Calculated properties

LDA gives a K-on-Ba substitution in Ba1 Ge1 (No. 63) (substitution level 1/16) a lattice constant a of 4.944 Å, a lattice constant b of 11.80 Å, a lattice constant c of 4.162 Å, a mean distance from the doped site to its 15 nearest neighbours of 3.766 Å and a change in volume per atom of -0.122 %.
PBE predicts that a Sb-on-Ge substitution in briartite (Cu2FeGeS4) (substitution level 1/4) (remark: not the ground state) has a lattice constant a of 5.374 Å, a lattice constant c of 10.63 Å, a mean distance from the doped site to its 4 nearest neighbours of 2.550 Å and a change in volume per atom of 2.161 %.
PBE predicts that ordered Hf0.25Zr0.25Ti0.5O2 (No. 82) has a lattice constant a of 4.986 Å and a lattice constant c of 10.56 Å.
PBE predicts that B-type Sc2O3 (C2/m) has a lattice constant a of 13.37 Å, a lattice constant b of 3.209 Å and a lattice constant c of 8.040 Å.